Calculated properties

Calculations on Ru(chd) adsorbed on Ru(10-15) precovered with 13.3 O per nm² (1.35 nm² cell, chd: 1,3-cyclohexadiene) with rev-vdW-DF2 (remark: this method missed its lab check on clean surfaces; the layer rearranges into a higher form than its reference, and a lower one may exist; the search may have missed a lower arrangement of the layer) yield an E_form (ref. Ru(s), CH4(g), H2(g)) of 5.47 eV.
With optB88-vdW//rev-vdW-DF2, we obtain for CH3CH2CH adsorbed on Al/Cu-terminated η2-CuAl(001) (axes b < c < a) (remark: the same calculation in rev-vdW-DF2 missed its lab check) a formation energy (reference species: CH4(g), H2(g)) of 1.76 eV.
Calculations on C on Si's site near the interface of SiO2 on 4H-SiC(11-20) (2.1 Å into the amorphous SiO2 from interface 2, at a site bonded to 4 O, Fermi level at the VBM of 4H-SiC, against graphite and Si) with HISS (remark: one site in one model; includes a wider rearrangement of the stack; involves a charge that breaks a bond of the interface's own; not checked against measurements) yield a formation energy for a defect charge of -1 of 9.69 eV.
Calculations on HCOO adsorbed on Rh(211) already carrying 9.4 CO adsorbates per square nanometre (1.07 nm² cell) with optB88-vdW//rev-vdW-DF2 (remark: the same calculation in rev-vdW-DF2 missed its lab check on clean surfaces) yield an energy of formation from H2O(g), CH4(g) and H2(g) of 1.61 eV and a change in adsorbate binding energy from the clean surface (positive = weakened, negative = strengthened) of 1.05 eV.
With rev-vdW-DF2, we obtain for Ni(cyclo[CCHCHCHCH])(NO) adsorbed on Al-terminated NiAl(100) (remark: this method missed its lab check; an adsorbate's ring lies on the surface, and has nearly left its metal; some starts fell apart, so it may be short-lived) an E_f [Ni(s)/CH4(g)/NH3(g)/H2O(g)/H2(g) references] of 5.62 eV.
With r²SCAN, we obtain for interstitial O in the HfSiO4/Si(001) interface region (0.8 Å into the Si from interface 2, the lower (001) face of Si against HfSiO4, bonded to 2 Si at charge 0, bonded to 1 Hf + 1 Si at charge -2, Fermi level at the VBM of Si, against O2 molecules) (remark: one site in one model; its depth differs with its charge; not checked against measurements) a formation energy for a defect charge of -1 of -1.61 eV.
With RPBE//rev-vdW-DF2, we obtain for SiH2Cl adsorbed on Ru/Si-terminated CsCl-type RuSi(110) precovered with 2.1 tmm per nm² (0.97 nm² cell, tmm: trimethylenemethane) (remark: the same calculation in rev-vdW-DF2 missed its lab check on clean surfaces) an energy of formation from SiH4(g), HCl(g) and H2(g) of -1.51 eV and a change in adsorbate binding energy from the clean surface (positive = weakened, negative = strengthened) of 0.00 eV.
Calculations on CoCl_ad on the CoSi(100) facet terminated by both Co and Si and already bearing Cl adatoms at an areal density of 8.5 nm⁻² (1.17 nm² cell) with RPBE//rev-vdW-DF2 (remark: the same calculation in rev-vdW-DF2 missed its lab check on clean surfaces; the surface itself rearranges; the layer rearranges into a higher form than its reference, and a lower one may exist; an adsorbed state may be short-lived) yield an E_form (ref. Co(s), HCl(g), H2(g)) of 1.51 eV and a change in adsorbate binding energy from the clean surface (positive = weakened, negative = strengthened) of 2.10 eV.